Calculated properties

1. ZrCrNi4 [F-43m], Ta substituting for Zr, 1 in 4: vdW-DF-cx (remark: not the ground state) density of states N(E) averaged over approximately E_F ± 0.4 eV 1.024 states/eV per atom, spin polarisation of the electronic states near the Fermi level 8.65 %, total magnetic moment per cell 17.68 Bohr magnetons, highest spin moment of any atom 3.089 Bohr magnetons
2. AlCuRh₂(1 1 0) surface [#225], t_film = 10.4 Å: rev-vdW-DF2 workfunction 5.15 eV
3. CrNaSe₂(112̄0) surface [#160], t_film = 7.4 Å: GGA-PBEsol magnetic moment 0.75 μB/atom
4. Al₂GaIn₃N₆(1 0 0) surface [#5], t_film = 5.0 Å: PET-OMat-S+D3(BJ) (machine-learned potential) specific surface energy 2.06 J/m2